First-principles data

1. ZrBeSi (P63/mmc): LDA lowest zone-center optical phonon frequency (negative if imaginary) 190.9 1/cm
2. wurtzite cadmium(II) telluride (P63mc): PBEsol lowest zone-center optical phonon frequency (negative if imaginary) 27.47 1/cm